DFT results

double perovskite Sr2LuRuO6 by r2SCAN, with HSE06's ε∞ => highest vibration at Γ, with the longitudinal shift 765 cm⁻¹, static birefringence 0.22
beryllium oxide (P42/mnm) by r²SCAN => lattice thermal conductivity in its best direction at 300 K by the Boltzmann equation in r2SCAN 296.71 W/(m K)
GaAl3As4 (P-43m) by r2SCAN+rVV10 => magnetic moment 0.00 μB/atom
LaRuSi (P4/nmm) by r²SCAN => formation energy -0.84 eV/atom
gamma-Ca2SiO4 (Pnma) by HSE06, of the electrons alone, at long wavelengths => birefringence 0.020, refractive index 1.645 [experiment: size of the birefringence 0.012 (γ), refractive index 1.654 (γ, at 589 nm, greatest principal value)]
Fe5Ge2B (I4/mcm), (411) surface by r²SCAN => work function 4.57 eV
La2Sn2O7 (Fd-3m) by r²SCAN => density 6.75 g/cm³, energy above competing phases -120 meV/atom, cohesive energy 5.90 eV/atom
Ca4Ga3Si (Pmm2) by r²SCAN => magnetic moment 0.00 μB/atom